DFT results

[PBEsol] AuGaS2 (space group Cc), (0 1 0)-oriented surface, thickness t = 12.6 Å: surface energy σ = 0.35 J m-2